Calculated properties

Calculations on a substitutional Ga impurity at the Si site (next to 3 Nb, 5 Si and 2 W) in MoW2NbSi8 (space group #65) (12.5% Ga substitution) with DFT (r2SCAN) yield a lattice parameter a of 4.575 Å, a unit cell dimension b of 7.979 Å, a c of 9.155 Å, a mean dopant-site bond length (CN = 10) of 2.668 Å and a per-atom volume change ΔV/V_0 of 1.756 %. With DFT (r2SCAN), we obtain for a scheelite-type NaO4I(001) slab (14.7 Å thick layer) a specific surface energy of 0.3 J/m^2. With PBE+D3(BJ), we obtain for an ultrathin sheet of BiSbS3 (space group #8) (thickness of 2 layers) a computed band-gap energy of 0.6 eV. As measured, Ta2O5 (phase not stated) has an electron affinity of 3.3 eV. Calculations on the (010) face of Ta2O5 (tantala) (space group #59) (19.5 Å thick layer) with DFT (PBE) yield an electron affinity (EA) of 4.5 eV.